Calculated properties

| compound | case | theory | remark | result |
|---|---|---|---|---|
| Janus PtSSe | two-dimensional crystal, number of layers: 1 | MS2 | doubtful | conduction band minimum below the vacuum level 4.8 eV |
| SnPtS4 (tin platinum sulfide) | two-dimensional crystal | DFT-r2SCAN | - | ⟨d_NN⟩ 2.426 Å; thickness between the outermost atoms 2.798 Å; cell length a 3.607 Å; lattice constant b 6.229 Å; average distance between S and its 3 nearest neighbours 2.481 Å |